Simulation summary

We ran TASK on r2SCAN geometries on β-Ga2O3 (C2/m) with F on 1.67% of the O sites (9.5×10²⁰ cm⁻³) (periodic array of neutral dopants, site beside 3 Ga (1 of them tetrahedral), at the undoped r2SCAN lattice, site symmetry m, no spin-orbit coupling) (remark: not checked against measurements; another form is close in energy, and other methods may prefer it) and found that its shift of the valence band edge on doping (aligned at the host's cores) is -0.026 eV, its spectral weight kept by the valence band edge is 95 %, its share of the valence band edge on F is 0.1 %, its shift of the conduction band edge on doping (aligned at the host's cores) is -0.103 eV, its spectral weight kept by the conduction band edge is 99 % and its share of the conduction band edge on F is 0.5 %.
We ran TASK on r2SCAN geometries on Si-doped GaN (P63mc, 6.25% of Ga sites substituted, 2.7×10²¹ cm⁻³) (periodic array of neutral dopants, at the undoped r2SCAN lattice, no spin-orbit coupling) (remark: not checked against measurements) and found that its shift of the valence band edge on doping (aligned at the host's cores) is -0.079 eV, its spectral weight kept by the valence band edge is 83 %, its share of the valence band edge on Si is 0.2 %, its shift of the conduction band edge on doping (aligned at the host's cores) is -0.207 eV, its spectral weight kept by the conduction band edge is 97 % and its share of the conduction band edge on Si is 2.6 %.
When GaAs (F-43m) with Ge on 3.7% of the As sites (8.1×10²⁰ cm⁻³) (periodic array of neutral dopants, at the undoped r2SCAN lattice, no spin-orbit coupling) is calculated with DFT (r2SCAN) (remark: not checked against measurements), the shift of the valence band edge on doping (aligned at the host's cores) is 0.157 eV, the spectral weight kept by the valence band edge is 90 %, the share of the valence band edge on Ge is 8.5 %, the shift of the conduction band edge on doping (aligned at the host's cores) is 0.074 eV, the spectral weight kept by the conduction band edge is 96 % and the share of the conduction band edge on Ge is 0.8 %.
When In2O3 (Ia-3) with Sc on 6.25% of the In sites (1.9×10²¹ cm⁻³) (periodic array of neutral dopants, site beside 6 O, at the undoped r2SCAN lattice, site symmetry 2, no spin-orbit coupling) is calculated with HSE06 on r2SCAN geometries (remark: not checked against measurements; another form is close in energy, and other methods may prefer it), the shift of the valence band edge on doping (aligned at the host's cores) is 0.003 eV, the spectral weight kept by the valence band edge is 92 %, the share of the valence band edge on Sc is 0.1 %, the shift of the conduction band edge on doping (aligned at the host's cores) is 0.190 eV, the spectral weight kept by the conduction band edge is 97 % and the share of the conduction band edge on Sc is 1.2 %.
When monoclinic Ga₂O₃ (β phase, C2/m) with a substitutional Sb density of 9.5×10²⁰/cm³ (2.5% of the Ga lattice sites) (periodic array of neutral dopants, site beside 6 O, at the undoped r2SCAN lattice, site symmetry m, no spin-orbit coupling) is calculated with LAK on r2SCAN geometries (remark: not checked against measurements), the shift of the valence band edge on doping (aligned at the host's cores) is -0.017 eV, the spectral weight kept by the valence band edge is 97 % and the share of the valence band edge on Sb is 0.1 %.
We ran DFT (r2SCAN) on Si3Ge (P-4m2) with Ga on 2.08% of the Ge sites (2.5×10²⁰ cm⁻³) (ordered alloy, periodic array of neutral dopants, at the undoped r2SCAN lattice, no spin-orbit coupling) (remark: not checked against measurements) and found that its shift of the valence band edge on doping (aligned at the host's cores) is 0.056 eV, its spectral weight kept by the valence band edge is 93 %, its share of the valence band edge on Ga is 2.7 %, its shift of the conduction band edge on doping (aligned at the host's cores) is 0.023 eV, its spectral weight kept by the conduction band edge is 99 % and its share of the conduction band edge on Ga is 0.6 %.
We ran LAK on r2SCAN geometries on tin-doped silicon (Fd-3m) with a substitutional dopant concentration of 2.3×10²⁰ cm⁻³ (0.463 at.%) (periodic array of neutral dopants, at the undoped r2SCAN lattice, no spin-orbit coupling) (remark: not checked against measurements) and found that its shift of the valence band edge on doping (aligned at the host's cores) is 0.012 eV, its spectral weight kept by the valence band edge is 99 %, its share of the valence band edge on Sn is 1.5 %, its shift of the conduction band edge on doping (aligned at the host's cores) is 0.000 eV, its spectral weight kept by the conduction band edge is 100 % and its share of the conduction band edge on Sn is 0.7 %.
We ran HSE06 on r2SCAN geometries on heavily N-doped 4H-SiC (P6_3mc) with 2.78% substitution on the C sublattice (1.3×10²¹ cm⁻³) (periodic array of neutral dopants, site beside 4 Si (hexagonal), at the undoped r2SCAN lattice, site symmetry 3m, no spin-orbit coupling) (remark: not checked against measurements; another form is close in energy, and other methods may prefer it) and found that its shift of the valence band edge on doping (aligned at the host's cores) is -0.055 eV, its spectral weight kept by the valence band edge is 96 %, its share of the valence band edge on N is 0.7 %, its shift of the conduction band edge on doping (aligned at the host's cores) is -0.058 eV, its spectral weight kept by the conduction band edge is 100 % and its share of the conduction band edge on N is 1.1 %.
When InAs (F-43m) at a substitutional Be doping level of 5.6×10²⁰ cm⁻³ (In-site dopant fraction x = 3.12%) (periodic array of neutral dopants, at the undoped r2SCAN+rVV10 lattice, no spin-orbit coupling) is calculated with HSE06 on r2SCAN geometries (remark: not checked against measurements), the shift of the valence band edge on doping (aligned at the host's cores) is 0.049 eV, the spectral weight kept by the valence band edge is 98 %, the share of the valence band edge on Be is 0.3 %, the shift of the conduction band edge on doping (aligned at the host's cores) is 0.064 eV, the spectral weight kept by the conduction band edge is 100 % and the share of the conduction band edge on Be is 1.1 %.
We ran LAK on r2SCAN geometries on 3C-SiC (F-43m) with Ge on 6.25% of the Si sites (3.0×10²¹ cm⁻³) (periodic array of neutral dopants, at the undoped r2SCAN lattice, no spin-orbit coupling) (remark: not checked against measurements) and found that its shift of the valence band edge on doping (aligned at the host's cores) is 0.020 eV, its spectral weight kept by the valence band edge is 98 %, its share of the valence band edge on Ge is 2.6 %, its shift of the conduction band edge on doping (aligned at the host's cores) is 0.040 eV, its spectral weight kept by the conduction band edge is 99 % and its share of the conduction band edge on Ge is 4.8 %.
We ran LAK on r2SCAN geometries on Ge (Fd-3m) with Sb on 0.781% of the Ge sites (3.4×10²⁰ cm⁻³) (periodic array of neutral dopants, at the undoped r2SCAN lattice, no spin-orbit coupling, conduction band edge taken at L) (remark: not checked against measurements) and found that its shift of the valence band edge on doping (aligned at the host's cores) is -0.026 eV, its spectral weight kept by the valence band edge is 100 %, its share of the valence band edge on Sb is 1.0 %, its shift of the conduction band edge on doping (aligned at the host's cores) is -0.034 eV, its spectral weight kept by the conduction band edge is 99 % and its share of the conduction band edge on Sb is 1.8 %.
We ran DFT (r2SCAN) on cerium-doped SnO₂ (P42/mnm) with [Ce_Sn] = 5.7×10²⁰ cm⁻³ (2.08% of that sublattice) (periodic array of neutral dopants, at the undoped r2SCAN lattice, no spin-orbit coupling) (remark: not checked against measurements) and found that its shift of the valence band edge on doping (aligned at the host's cores) is -0.005 eV, its spectral weight kept by the valence band edge is 99 %, its share of the valence band edge on Ce is 0.0 %, its shift of the conduction band edge on doping (aligned at the host's cores) is 0.124 eV, its spectral weight kept by the conduction band edge is 94 % and its share of the conduction band edge on Ce is 0.2 %.
We ran DFT (r2SCAN) on Si3Ge (P-4m2) with P on 2.08% of the Ge sites (2.5×10²⁰ cm⁻³) (ordered alloy, periodic array of neutral dopants, at the undoped r2SCAN lattice, no spin-orbit coupling) (remark: not checked against measurements) and found that its shift of the valence band edge on doping (aligned at the host's cores) is -0.016 eV, its spectral weight kept by the valence band edge is 98 %, its share of the valence band edge on P is 0.3 %, its shift of the conduction band edge on doping (aligned at the host's cores) is -0.036 eV, its spectral weight kept by the conduction band edge is 98 % and its share of the conduction band edge on P is 2.0 %.
We ran HSE06 on r2SCAN geometries on In₂O₃ (cubic, Ia-3) with a substitutional Zr content of 9.5×10²⁰/cm³ (3.12% of In lattice sites) (periodic array of neutral dopants, site beside 6 O, at the undoped r2SCAN lattice, site symmetry 2, no spin-orbit coupling) (remark: not checked against measurements; another form is close in energy, and other methods may prefer it) and found that its shift of the valence band edge on doping (aligned at the host's cores) is -0.053 eV, its spectral weight kept by the valence band edge is 95 %, its share of the valence band edge on Zr is 0.0 %, its shift of the conduction band edge on doping (aligned at the host's cores) is -0.040 eV, its spectral weight kept by the conduction band edge is 98 % and its share of the conduction band edge on Zr is 0.5 %.
When 3C-SiC (space group F-43m) with 0.926% of the Si atoms replaced by Sn (4.5×10²⁰ cm⁻³) (periodic array of neutral dopants, at the undoped r2SCAN lattice, no spin-orbit coupling) is calculated with TASK on r2SCAN geometries (remark: not checked against measurements), the shift of the valence band edge on doping (aligned at the host's cores) is 0.005 eV, the spectral weight kept by the valence band edge is 98 %, the share of the valence band edge on Sn is 0.9 %, the shift of the conduction band edge on doping (aligned at the host's cores) is 0.006 eV, the spectral weight kept by the conduction band edge is 99 % and the share of the conduction band edge on Sn is 1.3 %.
We ran DFT (r2SCAN) on β-Ga₂O₃:Cl (C2/m) with [Cl] = 1.6×10²¹ cm⁻³ (2.78% of the O sites) (periodic array of neutral dopants, site beside 3 Ga (1 of them tetrahedral), at the undoped r2SCAN lattice, site symmetry m, no spin-orbit coupling) (remark: not checked against measurements) and found that its shift of the valence band edge on doping (aligned at the host's cores) is -0.006 eV, its spectral weight kept by the valence band edge is 94 %, its share of the valence band edge on Cl is 2.6 %, its shift of the conduction band edge on doping (aligned at the host's cores) is -0.010 eV, its spectral weight kept by the conduction band edge is 97 % and its share of the conduction band edge on Cl is 1.2 %.
When GaAs (F-43m) with Bi on 3.12% of the As sites (6.9×10²⁰ cm⁻³) (periodic array of neutral dopants, at the undoped r2SCAN lattice, no spin-orbit coupling) is calculated with HSE06 on r2SCAN geometries (remark: not checked against measurements), the shift of the valence band edge on doping (aligned at the host's cores) is 0.085 eV, the spectral weight kept by the valence band edge is 95 %, the share of the valence band edge on Bi is 6.9 %, the shift of the conduction band edge on doping (aligned at the host's cores) is 0.014 eV, the spectral weight kept by the conduction band edge is 95 % and the share of the conduction band edge on Bi is 0.7 %.
We ran TASK on r2SCAN geometries on GaAs (F-43m) with Bi on 6.25% of the As sites (1.4×10²¹ cm⁻³) (periodic array of neutral dopants, at the undoped r2SCAN lattice, no spin-orbit coupling) (remark: not checked against measurements) and found that its shift of the valence band edge on doping (aligned at the host's cores) is 0.167 eV, its spectral weight kept by the valence band edge is 92 %, its share of the valence band edge on Bi is 12 %, its shift of the conduction band edge on doping (aligned at the host's cores) is 0.041 eV, its spectral weight kept by the conduction band edge is 94 % and its share of the conduction band edge on Bi is 1.8 %.
When 4H-SiC (P63mc) at a substitutional B doping level of 3.8×10²⁰/cm³ (0.781% of Si lattice sites) (periodic array of neutral dopants, site beside 4 C (hexagonal), at the undoped r2SCAN lattice, site symmetry 3m, no spin-orbit coupling) is calculated with DFT (r2SCAN) (remark: not checked against measurements; another form is close in energy, and other methods may prefer it), the shift of the valence band edge on doping (aligned at the host's cores) is 0.080 eV, the spectral weight kept by the valence band edge is 83 %, the share of the valence band edge on B is 1.1 %, the shift of the conduction band edge on doping (aligned at the host's cores) is 0.026 eV, the spectral weight kept by the conduction band edge is 99 % and the share of the conduction band edge on B is 0.1 %.
We ran LAK on r2SCAN geometries on GaAs (F-43m) at a substitutional Te doping level of 6.9×10²⁰ cm⁻³ (As-site dopant fraction x = 3.12%) (periodic array of neutral dopants, at the undoped r2SCAN lattice, no spin-orbit coupling) (remark: not checked against measurements) and found that its shift of the valence band edge on doping (aligned at the host's cores) is -0.051 eV, its spectral weight kept by the valence band edge is 100 %, its share of the valence band edge on Te is 2.8 %, its shift of the conduction band edge on doping (aligned at the host's cores) is -0.034 eV, its spectral weight kept by the conduction band edge is 96 % and its share of the conduction band edge on Te is 0.6 %.
When monoclinic Ga₂O₃ (β phase, C2/m) with a substitutional In density of 6.3×10²⁰/cm³ (1.67% of the Ga lattice sites) (periodic array of neutral dopants, site beside 6 O, at the undoped r2SCAN lattice, no spin-orbit coupling) is calculated with DFT (r2SCAN) (remark: not checked against measurements), the shift of the valence band edge on doping (aligned at the host's cores) is -0.006 eV, the spectral weight kept by the valence band edge is 99 %, the share of the valence band edge on In is 0.2 %, the shift of the conduction band edge on doping (aligned at the host's cores) is 0.006 eV, the spectral weight kept by the conduction band edge is 100 % and the share of the conduction band edge on In is 1.6 %.
We ran DFT (r2SCAN) on tellurium-doped silicon (Fd-3m) with a substitutional dopant concentration of 9.2×10²⁰ cm⁻³ (1.85 at.%) (periodic array of neutral dopants, at the undoped r2SCAN lattice, no spin-orbit coupling) (remark: not checked against measurements) and found that its shift of the valence band edge on doping (aligned at the host's cores) is -0.105 eV, its spectral weight kept by the valence band edge is 97 %, its share of the valence band edge on Te is 3.2 %, its shift of the conduction band edge on doping (aligned at the host's cores) is -0.162 eV, its spectral weight kept by the conduction band edge is 87 % and its share of the conduction band edge on Te is 7.2 %.
We ran DFT (r2SCAN) on InP (F-43m) at a substitutional O doping level of 3.1×10²⁰ cm⁻³ (P-site dopant fraction x = 1.56%) (periodic array of neutral dopants, at the undoped r2SCAN+rVV10 lattice, no spin-orbit coupling) (remark: not checked against measurements; its carriers are neither clearly free nor bound) and found that its shift of the valence band edge on doping (aligned at the host's cores) is -0.026 eV, its spectral weight kept by the valence band edge is 96 % and its share of the valence band edge on O is 0.4 %.
We ran DFT (r2SCAN) on Ge-doped 3C-SiC (F-43m) with 3.12% of the Si sites substituted (1.5×10²¹ cm⁻³) (periodic array of neutral dopants, at the undoped r2SCAN lattice, no spin-orbit coupling) (remark: not checked against measurements) and found that its shift of the valence band edge on doping (aligned at the host's cores) is 0.010 eV, its spectral weight kept by the valence band edge is 99 %, its share of the valence band edge on Ge is 1.3 %, its shift of the conduction band edge on doping (aligned at the host's cores) is 0.021 eV, its spectral weight kept by the conduction band edge is 99 % and its share of the conduction band edge on Ge is 2.4 %.
We ran DFT (r2SCAN) on InAs (F-43m) at a substitutional S doping level of 6.6×10²⁰ cm⁻³ (As-site dopant fraction x = 3.7%) (periodic array of neutral dopants, at the undoped r2SCAN+rVV10 lattice, no spin-orbit coupling) (remark: not checked against measurements) and found that its shift of the valence band edge on doping (aligned at the host's cores) is -0.070 eV, its spectral weight kept by the valence band edge is 96 %, its share of the valence band edge on S is 1.1 %, its shift of the conduction band edge on doping (aligned at the host's cores) is -0.122 eV, its spectral weight kept by the conduction band edge is 97 % and its share of the conduction band edge on S is 2.0 %.
We ran HSE06 on r2SCAN geometries on In2O3 (Ia-3) with Ge on 3.12% of the In sites (9.5×10²⁰ cm⁻³) (periodic array of neutral dopants, site beside 6 O, at the undoped r2SCAN lattice, site symmetry -3, no spin-orbit coupling) (remark: not checked against measurements; another form is close in energy, and other methods may prefer it) and found that its shift of the valence band edge on doping (aligned at the host's cores) is -0.013 eV, its spectral weight kept by the valence band edge is 93 %, its share of the valence band edge on Ge is 0.1 %, its shift of the conduction band edge on doping (aligned at the host's cores) is -0.201 eV, its spectral weight kept by the conduction band edge is 98 % and its share of the conduction band edge on Ge is 2.5 %.
When 3C-SiC (F-43m) with B on 3.12% of the Si sites (1.5×10²¹ cm⁻³) (periodic array of neutral dopants, at the undoped r2SCAN lattice, no spin-orbit coupling) is calculated with TASK on r2SCAN geometries (remark: not checked against measurements), the shift of the valence band edge on doping (aligned at the host's cores) is 0.158 eV, the spectral weight kept by the valence band edge is 98 %, the share of the valence band edge on B is 1.3 %, the shift of the conduction band edge on doping (aligned at the host's cores) is 0.135 eV, the spectral weight kept by the conduction band edge is 100 % and the share of the conduction band edge on B is 0.4 %.
We ran LAK on r2SCAN geometries on InAs (F-43m) with Al on 6.25% of the In sites (1.1×10²¹ cm⁻³) (periodic array of neutral dopants, at the undoped r2SCAN+rVV10 lattice, no spin-orbit coupling) (remark: not checked against measurements) and found that its shift of the valence band edge on doping (aligned at the host's cores) is -0.037 eV, its spectral weight kept by the valence band edge is 97 %, its share of the valence band edge on Al is 0.6 %, its shift of the conduction band edge on doping (aligned at the host's cores) is 0.013 eV, its spectral weight kept by the conduction band edge is 100 % and its share of the conduction band edge on Al is 2.1 %.
When β-Ga₂O₃:Y (C2/m) with [Y] = 1.6×10²¹ cm⁻³ (4.17% of the Ga sites) (periodic array of neutral dopants, site beside 6 O, at the undoped r2SCAN lattice, site symmetry m, no spin-orbit coupling) is calculated with DFT (r2SCAN) (remark: not checked against measurements), the shift of the valence band edge on doping (aligned at the host's cores) is -0.019 eV, the spectral weight kept by the valence band edge is 94 %, the share of the valence band edge on Y is 0.4 %, the shift of the conduction band edge on doping (aligned at the host's cores) is 0.148 eV, the spectral weight kept by the conduction band edge is 93 % and the share of the conduction band edge on Y is 0.9 %.
We ran DFT (r2SCAN) on 3C-SiC (space group F-43m) with 1.56% of the Si atoms replaced by Ge (7.6×10²⁰ cm⁻³) (periodic array of neutral dopants, at the undoped r2SCAN lattice, no spin-orbit coupling) (remark: not checked against measurements) and found that its shift of the valence band edge on doping (aligned at the host's cores) is 0.006 eV, its spectral weight kept by the valence band edge is 99 %, its share of the valence band edge on Ge is 0.7 %, its shift of the conduction band edge on doping (aligned at the host's cores) is 0.010 eV, its spectral weight kept by the conduction band edge is 100 % and its share of the conduction band edge on Ge is 1.2 %.
When hexagonal 2H-MoS₂ (P63/mmc) with S sites 1% occupied by As (3.7×10²⁰ dopants/cm³) (bulk layered crystal, periodic array of neutral dopants, at the undoped r2SCAN+rVV10 lattice, no spin-orbit coupling) is calculated with r2SCAN on r2SCAN+rVV10 geometries (remark: not checked against measurements), the shift of the valence band edge on doping (aligned at the host's cores) is 0.039 eV, the spectral weight kept by the valence band edge is 98 %, the share of the valence band edge on As is 1.1 %, the shift of the conduction band edge on doping (aligned at the host's cores) is 0.010 eV, the spectral weight kept by the conduction band edge is 99 % and the share of the conduction band edge on As is 0.1 %.
When In₂O₃ (cubic, Ia-3) with a substitutional Si content of 9.5×10²⁰/cm³ (3.12% of In lattice sites) (periodic array of neutral dopants, site beside 6 O, at the undoped r2SCAN lattice, site symmetry -3, no spin-orbit coupling) is calculated with DFT (r2SCAN) (remark: not checked against measurements; another form is close in energy, and other methods may prefer it), the shift of the valence band edge on doping (aligned at the host's cores) is 0.016 eV, the spectral weight kept by the valence band edge is 87 %, the share of the valence band edge on Si is 0.0 %, the shift of the conduction band edge on doping (aligned at the host's cores) is -0.078 eV, the spectral weight kept by the conduction band edge is 98 % and the share of the conduction band edge on Si is 1.0 %.